When Al-site Ir in α-Al2O3 [R-3c] (charge +3, spin 3/2, about C3 symmetry, nucleus: Al with 6 O at 1.78 to 2.12 Å, 2.92 Å from the atom with the most spin, mean of 3 alike) is calculated with DD-PBE0 on HSE06 geometries (remark: the isotropic part lacks core polarization), the isotropic ²⁷Al HFCC is 1.97 MHz and the ²⁷Al dipolar hyperfine coupling b (A_∥ = a_iso + 2b) is 0.94 MHz.

We ran r2SCAN on HSE06 geometries on B on Al's site next to Sc on Al's site in wurtzite AlN [P63mc] (charge +1, spin 1/2, about Cs symmetry, nucleus: Al with 4 N at 1.87 to 1.93 Å, 1.93 Å from the atom with the most spin) (remark: the isotropic part lacks core polarization) and found that its isotropic ²⁷Al HFCC is -24.2 MHz and its ²⁷Al dipolar hyperfine coupling b (A_∥ = a_iso + 2b) is 0.97 MHz.

When a complex of Y-site Hf and Y-site Al in bixbyite Y2O3 (charge 0, spin 1/2, on the Y site with 6 O at a mean 2.28 Å and the Y site with 6 O at a mean 2.28 Å, about C1 symmetry, nucleus: Al with 4 O at 1.81 to 1.88 Å, part of the defect, 3.37 Å from the atom with the most spin) is calculated with PBEsol on HSE06 geometries (remark: the isotropic part lacks core polarization), the isotropic ²⁷Al HFCC is 23.3 MHz and the ²⁷Al dipolar hyperfine coupling b (A_∥ = a_iso + 2b) is 0.38 MHz.

When a complex of B-site Al and B-site Al in h-BN (at the measured lattice, charge +1, spin 1/2, about C2 symmetry, nucleus: Al with 4 N at 1.75 to 2.02 Å, part of the defect, 1.8 Å from the atom with the most spin, mean of 2 alike) is calculated with DD-PBE0 on HSE06 geometries (remark: the isotropic part lacks core polarization), the isotropic ²⁷Al HFCC is -36.8 MHz and the ²⁷Al dipolar hyperfine coupling b (A_∥ = a_iso + 2b) is 3.03 MHz.

When a complex of Hf-site Ti and Hf-site Al in o-HfO2 [Pca21] (charge 0, spin 1/2, about C1 symmetry, nucleus: Al with 6 O at 1.88 to 2.03 Å, part of the defect, 1.88 Å from the atom with the most spin) is calculated with PBEsol on HSE06 geometries (remark: a lower, rearranged state exists; the electron may be partly the host's own; the isotropic part lacks core polarization), the isotropic ²⁷Al HFCC is -25.6 MHz and the ²⁷Al dipolar hyperfine coupling b (A_∥ = a_iso + 2b) is 1.04 MHz.

We ran PBEsol on HSE06 geometries on a complex of Zr-site Si and Zr-site Al in monoclinic ZrO2 (charge 0, spin 1/2, about C1 symmetry, nucleus: Al with 6 O at 1.87 to 2.02 Å, part of the defect, 4.98 Å from the atom with the most spin) (remark: a lower, rearranged state exists; the isotropic part lacks core polarization) and found that its isotropic ²⁷Al HFCC is 0.34 MHz and its ²⁷Al dipolar hyperfine coupling b (A_∥ = a_iso + 2b) is 0.31 MHz.

We ran PBEsol on HSE06 geometries on Al on Si's site next to Ti on Hf's site in HfSiO4 [I41/amd] (charge +1, spin 1, about C1 symmetry, nucleus: Al with 4 O at 1.69 to 1.80 Å, part of the defect, 1.8 Å from the atom with the most spin) (remark: the isotropic part lacks core polarization) and found that its isotropic ²⁷Al HFCC is -16.7 MHz and its ²⁷Al dipolar hyperfine coupling b (A_∥ = a_iso + 2b) is 0.54 MHz.

When a complex of C-site B and Si-site Al in 3C-SiC (3C polytype, charge -1, spin 1/2, about C3v symmetry, nucleus: Al with 3 C at 1.96 Å and 1 B at 2.13 Å, part of the defect, 2.13 Å from the atom with the most spin) is calculated with DD-PBE0 on HSE06 geometries (remark: the isotropic part lacks core polarization), the isotropic ²⁷Al HFCC is 70.0 MHz and the ²⁷Al dipolar hyperfine coupling b (A_∥ = a_iso + 2b) is 28.2 MHz.